Simulation summary

Within HSE06+D3, Sb8Se3S9 [P-1] is found to have a calculated minimum vertical gap between the valence and conduction bands of 1.63 eV, a calculated band gap with SOC of 1.53 eV, a ρ of 5.28 g/cm3 and a formation energy ΔE_cp relative to the most competing phases of 3 meV/atom.
La3CuSiSe7 [No. 173] was studied in r2SCAN+rVV10, where its calculated minimum vertical gap between the valence and conduction bands equals 1.95 eV.
MgBeTe2 [No. 33] was studied in HSE06, where its calculated minimum vertical gap between the valence and conduction bands equals 3.27 eV and its calculated band gap with SOC equals 2.99 eV.
GdLuGaAlO6 [No. 88] was studied in HSE06, where its calculated minimum vertical gap between the valence and conduction bands equals 5.62 eV, its ρ equals 7.32 g/cm3 and its formation energy ΔE_cp relative to the most competing phases equals 9 meV/atom.
Within HSE06, BaGe(BO3)2 [No. 148] is found to have a calculated minimum vertical gap between the valence and conduction bands of 6.41 eV.
Within HSE06, Ba2Cu2(SO4)Se2 [No. 5] is found to have a calculated minimum vertical gap between the valence and conduction bands of 2.55 eV and a calculated band gap with SOC of 2.49 eV.
Within HSEsol, SrLaGaO4 [No. 63] is found to have a calculated minimum vertical gap between the valence and conduction bands of 4.79 eV, a calculated band gap with SOC of 4.74 eV, a ρ of 6.62 g/cm3 and a formation energy ΔE_cp relative to the most competing phases of 8 meV/atom. In the lab, SrLaGaO4 (K2NiF4 type, I4/mmm) shows a density of 6.388 g/cm³.
Na8HfSi6O18 [No. 166] was studied in HSE06, where its calculated minimum vertical gap between the valence and conduction bands equals 6.34 eV.